| crystal | case | method | remark | result |
|---|---|---|---|---|
| S diffusion along the Σ13 (431)[-111] symmetric tilt grain boundary in fcc Cu | - | r2SCAN meta-GGA | this method missed its lab check | diffusion activation energy along [2-57], including any defect formation 1.33 eV |
| interfacial diffusion of In at the Cu(111)/β-Si3N4(0001) coincidence interface | surface cell ratio 9:1, misorientation 0°, ε1 = -0.3% and ε2 = -0.3% in Si3N4 | r2SCAN meta-GGA | this method missed its lab check; an idealized interface | diffusion activation energy along [-101], including any defect formation 1.66 eV; diffusion activation energy along [1-21], including any defect formation 1.66 eV; activation energy in the easiest direction minus the bulk value -0.03 eV; minimum Q_gb plus segregation energy, relative to lattice diffusion -0.45 eV |